Within DFT-LDA, Sn3Ag2La2 in P21/m, no. 11 is found to have a density of states within about 0.4 eV of the Fermi level of 0.314 states/eV per atom. Within HSE06 hybrid DFT, the Al2Cu2Ag (100) surface in P4/mbm, no. 127 (3.6 Å film) is found to have a density of states within about 0.2 eV of the Fermi level of 0.283 states/eV per atom. Ag(Cd) in Bi2Cd in I4122, no. 98 (1 in 8) was studied in DFT (PBEsol), where its substitution energy equals 0.6 eV. A (100) surface slab of AlZnZr2 (about 11 Å thick ({110} on the underlying tetragonal axes)) was studied in HSE12s, where its density of states within about 0.2 eV of the Fermi level equals 0.800 states/eV per atom. V(N)^× (site 5 of 6) in ordered Sc0.625Al0.375N in P4mm, no. 99 (32-atom cell, from the pure elements) was studied in HSE06 hybrid DFT (remark: doubtful: it includes the strain energy of another functional's geometry), where its defect formation energy equals 4.3 eV. Within vdW-DF, LuIr3B2 in P6/mmm is found to have a density of states within about 0.4 eV of the Fermi level of 0.332 states/eV per atom. InTl4I5 in Immm, no. 71 was studied in DFT (PBEsol) (remark: doubtful), where its mean electron mass equals 0.27 electron masses. As(N) in delta-tungsten mononitride (1 in 18) was studied in DFT (PBEsol) (remark: doubtful), where its substitution energy equals 3.5 eV. The (100) surface of ZrSe2 in Pca21 (10.0 Å film) was studied in r2SCAN meta-GGA, where its surface energy equals 0.8 J/m². Hg substituting for Ag in AgH3NBr in P21/m (1 in 8) was studied in optB88-vdW, where its net spin moment of the cell equals 0.984 μB and its largest spin moment on one atom equals 0.286 μB. BiSnAuNi in P3m1, no. 156 was studied in MACE-MPA-0 (machine-learned potential), where its elastic constant C44 equals 34.59 GPa, its Poisson's ratio (Hill average) equals 0.346, its longitudinal speed of sound in a polycrystal equals 3.294 km/s, its transverse speed of sound in a polycrystal equals 1.597 km/s and its elastic Debye temperature equals 191.2 K. Ag2Cu3 in P4/nmm was studied in EAM (force field) (remark: doubtful: it relaxed to a cell whose proportions differ from the given one's by over 8%), where its elastic constant C44 equals 60.59 GPa, its Poisson's ratio (Hill average) equals 0.379, its longitudinal speed of sound in a polycrystal equals 4.159 km/s, its transverse speed of sound in a polycrystal equals 1.833 km/s and its elastic Debye temperature equals 256.2 K. Within r2SCAN meta-GGA, Ta(Nb) in A15 triniobium germanide (1 in 24) (remark: doubtful: the cells may differ in a second way, such as a distortion that only some of them made, so their differences needn't come from the stated change) is found to have a mean distance from the doped site to its 14 nearest neighbours of 2.983 Å. Within r2SCAN meta-GGA, the (100) surface of NiSi in Pmmn (8.8 Å film) is found to have a mean distance to the nearest neighbour of 2.295 Å, a distance between the film's outermost nuclei of 7.262 Å and a shortest distance between two atoms of 2.245 Å. the double perovskite strontium iron molybdate (100) surface in I4/m, no. 87 (11.0 Å film) was studied in MACE-MPA-0 (machine-learned potential), where its surface energy equals 0.9 J/m². Within PET-OMat-S (machine-learned potential), Cd substituting for Ga (site 1 of 5) in InGa5P2As4 in Pmm2 (1 in 10) is found to have a substitution energy of 1.0 eV.